Calculated properties

KNaZnCdBiSb in Cm
functional: r2SCAN
mean interatomic distance between zinc and its 7 nearest neighbouring atoms: 3.157 Å

Mg1 N2 Zn2 (11-20) in P-3m1, 9.9 Å thin film
functional: WC
VBM depth below vacuum: 4.17 eV

Fe2 La1 Si1, (11-20)-cut slab, thickness ≈ 8 Å, indices referred to the ordered cell, Ni substituted for the outermost Fe
functional: PBEsol
E_vac − EF: 3.81 eV

Ag3 La1 Sb2 (10-10) in P-3m1, 12.0 Å thin film
functional: mBEEF
remark: doubtful
E_vac − EF: 4.27 eV